DFT results

We ran DFT (r2SCAN) on an O atom (bonded to 4 Zn; 2.94 Å from the defect) at interstitial H (charge -1; as H on metal; nearest metals Zn at 1.6 Å, Zn at 1.7 Å, Zn at 2.4 Å, Zn at 2.4 Å and Zn at 3.0 Å) in amorphous Ga-Zn mixed oxide with a molar Ga-to-Zn ratio of 1:5 (remark: not checked against measurements; a learned potential made the glass; usually not the lowest form at this charge; without the cell's charged background, about 0.2 eV higher per unit of positive charge; with the core hole its sign may differ) and found that its initial-state O 1s core-level shift (CLS) from the mean O binding energy in the defect-free film is -0.48 eV and its defect-induced initial-state shift in the O 1s binding energy of the same atom is 0.13 eV.

We ran DFT (r2SCAN) on an O atom (bonded to 2 In and 2 Zn; 3.68 Å from the defect) at an O vacancy holding two H (charge +2; as one H on metal and a hydroxyl; the missing O was bonded to 1 Ga and 2 Zn; nearest metals Ga at 1.9 Å, Zn at 2.0 Å, Zn at 2.5 Å, Ga at 3.3 Å and Zn at 3.4 Å) in amorphous 1:1:2 indium-gallium-zinc oxide (remark: not checked against measurements; a learned potential made the glass; without the cell's charged background, about 0.2 eV higher per unit of positive charge; with the core hole its sign may differ) and found that its initial-state O 1s core-level shift (CLS) from the mean O binding energy in the defect-free film is 0.14 eV and its defect-induced initial-state shift in the O 1s binding energy of the same atom is 0.29 eV.

We ran DFT (r2SCAN) on an O atom (neighbours In at 2.08 Å (which has 6 O), In at 2.09 Å (6 O), In at 2.14 Å (6 O)) in amorphous 2:3:1 indium-gallium-zinc oxide (quenched sample no. 7, free of defects) (remark: not checked against measurements; a learned potential made the glass) and found that its initial-state O 1s core-level shift (CLS) from the mean O binding energy in the defect-free film is -0.41 eV.

When an O atom (bonded to 3 In and 1 Ga; to 3 In without the defect; 2.24 Å from the defect) at an O vacancy holding two H (charge +2; as one H on metal and a hydroxyl; the missing O was bonded to 1 In, 1 Ga and 1 Zn; nearest metals Zn at 1.9 Å, Ga at 1.9 Å, In at 2.3 Å, Ga at 3.3 Å and In at 3.7 Å) in amorphous 3:2:1 indium-gallium-zinc oxide is calculated with DFT (r2SCAN) (remark: not checked against measurements; a learned potential made the glass; without the cell's charged background, about 0.2 eV higher per unit of positive charge; with the core hole its sign may differ), the initial-state O 1s core-level shift (CLS) from the mean O binding energy in the defect-free film is 0.90 eV and the defect-induced initial-state shift in the O 1s binding energy of the same atom is 1.24 eV.

When an O atom (bonded to 1 In, 1 Ga and 1 Zn; 1.70 Å from the defect) at interstitial H (charge -1; as a hydroxyl; nearest metals Zn at 2.4 Å, Ga at 2.6 Å, Zn at 2.6 Å, Ga at 2.7 Å and Zn at 2.8 Å) in amorphous 1:1:4 indium-gallium-zinc oxide is calculated with DFT (r2SCAN) (remark: not checked against measurements; a learned potential made the glass; the structure isn't a minimum in HSE06; it may ionize in a larger cell; metals trap two of the electrons, and in HSE06 such forms are almost never as stable as charge +1; includes a lasting rearrangement of the glass; without the cell's charged background, about 0.2 eV higher per unit of positive charge; with the core hole its sign may differ), the initial-state O 1s core-level shift (CLS) from the mean O binding energy in the defect-free film is -0.27 eV and the defect-induced initial-state shift in the O 1s binding energy of the same atom is 0.09 eV.

We ran DFT (r2SCAN) on an O atom (bonded to 1 In and 2 Ga; 3.83 Å from the defect) at an O vacancy (charge +2; the missing O was bonded to 2 In and 1 Ga; nearest metals Ga at 2.2 Å, In at 2.5 Å, Ga at 2.5 Å, In at 2.9 Å and In at 3.5 Å) in amorphous In-Ga oxide (In:Ga = 1:2) (remark: not checked against measurements; a learned potential made the glass; without the cell's charged background, about 0.2 eV higher per unit of positive charge; with the core hole its sign may differ) and found that its initial-state O 1s core-level shift (CLS) from the mean O binding energy in the defect-free film is 0.04 eV and its defect-induced initial-state shift in the O 1s binding energy of the same atom is 0.21 eV.

When an O atom (bonded to 1 In and 3 Zn; 2.84 Å from the defect) at interstitial H (charge +1; as a hydroxyl; nearest metals Zn at 2.4 Å, In at 2.6 Å, In at 2.7 Å, In at 2.7 Å and Zn at 3.0 Å) in amorphous In-Zn mixed oxide with a molar In-to-Zn ratio of 2:1 is calculated with DFT (r2SCAN) (remark: not checked against measurements; a learned potential made the glass; includes a lasting rearrangement of the glass; without the cell's charged background, about 0.2 eV higher per unit of positive charge; with the core hole its sign may differ), the initial-state O 1s core-level shift (CLS) from the mean O binding energy in the defect-free film is -0.42 eV and the defect-induced initial-state shift in the O 1s binding energy of the same atom is -0.12 eV.

We ran DFT (r2SCAN) on an O atom (bonded to 2 In, 1 Ga and 1 Zn; 3.36 Å from the defect) at interstitial H (charge -1; as H on metal; nearest metals Zn at 1.6 Å, Ga at 1.9 Å, Ga at 2.7 Å, Zn at 2.7 Å and Zn at 3.6 Å) in amorphous In-Ga-Zn oxide (In:Ga:Zn = 1:3:2) (remark: not checked against measurements; a learned potential made the glass; usually not the lowest form at this charge; without the cell's charged background, about 0.2 eV higher per unit of positive charge; with the core hole its sign may differ) and found that its initial-state O 1s core-level shift (CLS) from the mean O binding energy in the defect-free film is -0.29 eV and its defect-induced initial-state shift in the O 1s binding energy of the same atom is -0.10 eV.

We ran DFT (r2SCAN) on an O atom (bonded to 3 Ga; 3.26 Å from the defect) at an O vacancy holding one H (charge -1; as H on metal; the missing O was bonded to 3 Ga; nearest metals Ga at 1.7 Å, Ga at 1.9 Å, Ga at 2.1 Å, Ga at 3.1 Å and Ga at 3.3 Å) in Ga2O3 with an amorphous structure (remark: not checked against measurements; a learned potential made the glass; metals trap two of the electrons; includes a lasting rearrangement of the glass; without the cell's charged background, about 0.2 eV higher per unit of positive charge; with the core hole its sign may differ) and found that its initial-state O 1s core-level shift (CLS) from the mean O binding energy in the defect-free film is -0.34 eV and its defect-induced initial-state shift in the O 1s binding energy of the same atom is -0.18 eV.

We ran DFT (r2SCAN) on an O atom (bonded to 1 In, 1 Ga and 1 Zn; 2.91 Å from the defect) at an O vacancy (charge +2; the missing O was bonded to 1 Ga and 2 Zn; nearest metals Zn at 2.3 Å, Zn at 2.4 Å, Ga at 2.5 Å, Zn at 2.9 Å and Ga at 3.0 Å) in amorphous 1:3:6 indium-gallium-zinc oxide (remark: not checked against measurements; a learned potential made the glass; without the cell's charged background, about 0.2 eV higher per unit of positive charge; with the core hole its sign may differ) and found that its initial-state O 1s core-level shift (CLS) from the mean O binding energy in the defect-free film is -0.15 eV and its defect-induced initial-state shift in the O 1s binding energy of the same atom is 0.19 eV.

When an O atom (bonded to 2 In and 1 Ga; 3.33 Å from the defect) at an O vacancy holding two H (charge 0; as two H on metals; the missing O was bonded to 3 In; nearest metals In at 2.1 Å, In at 2.2 Å, In at 2.2 Å, In at 3.0 Å and In at 3.4 Å) in amorphous 4:1:1 indium-gallium-zinc oxide is calculated with DFT (r2SCAN) (remark: not checked against measurements; a learned potential made the glass; with the core hole its sign may differ), the initial-state O 1s core-level shift (CLS) from the mean O binding energy in the defect-free film is -0.05 eV and the defect-induced initial-state shift in the O 1s binding energy of the same atom is 0.04 eV.

When an O atom (bonded to 2 In, 1 Ga and 1 Zn; 2.73 Å from the defect) at an O vacancy holding two H (charge +2; as one H on metal and a hydroxyl; the missing O was bonded to 2 In and 2 Zn; nearest metals In at 2.1 Å, In at 2.1 Å, Zn at 2.2 Å, Zn at 2.5 Å and Ga at 3.4 Å) in amorphous InGaZnO4 (cooled at 3 K/ps) is calculated with DFT (r2SCAN) (remark: not checked against measurements; a learned potential made the glass; without the cell's charged background, about 0.2 eV higher per unit of positive charge; with the core hole its sign may differ), the initial-state O 1s core-level shift (CLS) from the mean O binding energy in the defect-free film is 0.38 eV and the defect-induced initial-state shift in the O 1s binding energy of the same atom is 0.22 eV.